| Compound | Space group | Case | Theory | Remark | Result |
|---|---|---|---|---|---|
| 3C-silicon carbide | F-43m | hydrogen dopant on a carbon site, charge +3, no free-carrier scattering, 1e20 defects/cm³ | r2SCAN + T-matrix and Boltzmann transport | this method missed its lab check on dopants that give free carriers; the defect's scattering is probably a little low; rough, as an atom is too loosely held to be harmonic | mean defect-induced phonon scattering rate at 2 THz 1.9 ns⁻¹; mean defect-induced phonon scattering rate at 3 THz 18 ns⁻¹; mean defect-induced phonon scattering rate at 4 THz 200 ns⁻¹; mean defect-induced phonon scattering rate at 6 THz 190 ns⁻¹; mean defect-induced phonon scattering rate at 8 THz 110 ns⁻¹; mean defect-induced phonon scattering rate at 12 THz 100 ns⁻¹ |
| diamond (carbon) | - | substitutional scandium atom, charge -1, no free-carrier scattering, 1e20 defects/cm³ | r2SCAN + T-matrix and Boltzmann transport | this method missed its lab check on dopants that give free carriers | mean defect-induced phonon scattering rate at 4 THz 35 ns⁻¹; mean defect-induced phonon scattering rate at 6 THz 88 ns⁻¹; mean defect-induced phonon scattering rate at 8 THz 40 ns⁻¹; mean defect-induced phonon scattering rate at 12 THz 89 ns⁻¹; mean defect-induced phonon scattering rate at 16 THz 190 ns⁻¹; mean defect-induced phonon scattering rate at 24 THz 130 ns⁻¹ |
| β-gallium(III) oxide | - | nitrogen dopant on an oxygen site, threefold (two tetrahedral Ga neighbors) O site, neutral, 1 unpaired electron, 1e20 defects/cm³ | r2SCAN + T-matrix and Boltzmann transport | this method missed its lab check; leaves out scattering by the defect's spin or reorientation; the longest shear waves are probably too slow | mean defect-induced phonon scattering rate at 1 THz 0.024 ns⁻¹ |
| wurtzite aluminum nitride | - | gallium dopant on an aluminum site, neutral, 1e20 defects/cm³ | PBEsol (partly with r2SCAN force constants) + T-matrix and Boltzmann transport | the same calculation in r2SCAN missed its lab check | mean defect-induced phonon scattering rate at 2 THz 0.44 ns⁻¹; mean defect-induced phonon scattering rate at 3 THz 3.3 ns⁻¹; mean defect-induced phonon scattering rate at 4 THz 21 ns⁻¹; mean defect-induced phonon scattering rate at 6 THz 160 ns⁻¹; mean defect-induced phonon scattering rate at 8 THz 63 ns⁻¹; mean defect-induced phonon scattering rate at 12 THz 53 ns⁻¹ |
| corundum (aluminum oxide) | - | silicon dopant on an aluminum site, charge -1, no free-carrier scattering, 1e20 defects/cm³ | HSE06 (partly with r2SCAN force constants) + T-matrix and Boltzmann transport | the same calculation in r2SCAN missed its lab check on dopants that give free carriers; the defect's scattering is probably a little low | mean defect-induced phonon scattering rate at 2 THz 1.5 ns⁻¹; mean defect-induced phonon scattering rate at 3 THz 9.8 ns⁻¹; mean defect-induced phonon scattering rate at 4 THz 54 ns⁻¹; mean defect-induced phonon scattering rate at 6 THz 240 ns⁻¹; mean defect-induced phonon scattering rate at 8 THz 190 ns⁻¹; mean defect-induced phonon scattering rate at 12 THz 190 ns⁻¹ |
| ZB indium phosphide | - | chlorine dopant on a phosphorus site, charge +2, no free-carrier scattering, 1e20 defects/cm³ | HSE06 (partly with r2SCAN force constants) + T-matrix and Boltzmann transport | the same calculation in r2SCAN missed its lab check on dopants that give free carriers; the defect's scattering is probably a little low | mean defect-induced phonon scattering rate at 0.5 THz 0.11 ns⁻¹; mean defect-induced phonon scattering rate at 1 THz 3.4 ns⁻¹; mean defect-induced phonon scattering rate at 1.5 THz 77 ns⁻¹; mean defect-induced phonon scattering rate at 2 THz 49 ns⁻¹; mean defect-induced phonon scattering rate at 3 THz 55 ns⁻¹ |
| c-boron phosphide | - | hydrogen dopant on a phosphorus site, neutral, H relaxed off the site, 1e20 defects/cm³ | PBEsol (partly with r2SCAN force constants) + T-matrix and Boltzmann transport | the same calculation in r2SCAN missed its lab check; from a small supercell, whose images affect the defect strongly | mean defect-induced phonon scattering rate at 1.5 THz 0.29 ns⁻¹; mean defect-induced phonon scattering rate at 2 THz 0.94 ns⁻¹; mean defect-induced phonon scattering rate at 3 THz 5.5 ns⁻¹; mean defect-induced phonon scattering rate at 4 THz 22 ns⁻¹; mean defect-induced phonon scattering rate at 6 THz 170 ns⁻¹; mean defect-induced phonon scattering rate at 8 THz 150 ns⁻¹ |
| zinc-blende gallium arsenide | - | fluorine interstitial, charge -1, no free-carrier scattering, 1e20 defects/cm³ | r2SCAN + T-matrix and Boltzmann transport | this method missed its lab check on dopants that give free carriers; the defect's scattering is probably a little low | mean defect-induced phonon scattering rate at 0.5 THz 0.066 ns⁻¹; mean defect-induced phonon scattering rate at 1 THz 60 ns⁻¹; mean defect-induced phonon scattering rate at 1.5 THz 11 ns⁻¹; mean defect-induced phonon scattering rate at 2 THz 38 ns⁻¹; mean defect-induced phonon scattering rate at 3 THz 40 ns⁻¹; mean defect-induced phonon scattering rate at 4 THz 11 ns⁻¹ |
| zincite (zinc oxide) | - | yttrium dopant on a zinc site, charge +1, no free-carrier scattering, 1e20 defects/cm³ | PBEsol (partly with r2SCAN force constants) + T-matrix and Boltzmann transport | the same calculation in r2SCAN missed its lab check on dopants that give free carriers; the defect's scattering is probably a little low | mean defect-induced phonon scattering rate at 1.5 THz 57 ns⁻¹; mean defect-induced phonon scattering rate at 2 THz 44 ns⁻¹; mean defect-induced phonon scattering rate at 3 THz 37 ns⁻¹; mean defect-induced phonon scattering rate at 4 THz 16 ns⁻¹ |
| c-boron arsenide | - | carbon dopant on an arsenic site, charge -1, no free-carrier scattering, 1e20 defects/cm³ | PBEsol (partly with r2SCAN force constants) + T-matrix and Boltzmann transport | the same calculation in r2SCAN missed its lab check on dopants that give free carriers; from a small supercell, whose images affect the defect strongly | mean defect-induced phonon scattering rate at 1.5 THz 0.16 ns⁻¹; mean defect-induced phonon scattering rate at 2 THz 0.48 ns⁻¹; mean defect-induced phonon scattering rate at 3 THz 2.3 ns⁻¹; mean defect-induced phonon scattering rate at 4 THz 11 ns⁻¹; mean defect-induced phonon scattering rate at 6 THz 59 ns⁻¹; mean defect-induced phonon scattering rate at 8 THz 59 ns⁻¹ |
| B1 magnesium oxide | - | calcium dopant on a magnesium site, neutral, 1e20 defects/cm³ | r2SCAN + T-matrix and Boltzmann transport | this method missed its lab check | mean defect-induced phonon scattering rate at 2 THz 0.13 ns⁻¹; mean defect-induced phonon scattering rate at 3 THz 0.57 ns⁻¹; mean defect-induced phonon scattering rate at 4 THz 1.8 ns⁻¹; mean defect-induced phonon scattering rate at 6 THz 17 ns⁻¹; mean defect-induced phonon scattering rate at 8 THz 71 ns⁻¹; mean defect-induced phonon scattering rate at 12 THz 130 ns⁻¹ |
| zinc-blende aluminum arsenide | - | oxygen dopant on an arsenic site, charge -1, O relaxed off the site, no free-carrier scattering, 1e20 defects/cm³ | PBEsol (partly with r2SCAN force constants) + T-matrix and Boltzmann transport | the same calculation in r2SCAN missed its lab check on dopants that give free carriers; the defect's scattering is probably a little low | mean defect-induced phonon scattering rate at 0.5 THz 0.068 ns⁻¹; mean defect-induced phonon scattering rate at 1 THz 1.3 ns⁻¹; mean defect-induced phonon scattering rate at 1.5 THz 9.1 ns⁻¹; mean defect-induced phonon scattering rate at 2 THz 47 ns⁻¹; mean defect-induced phonon scattering rate at 3 THz 110 ns⁻¹; mean defect-induced phonon scattering rate at 4 THz 110 ns⁻¹ |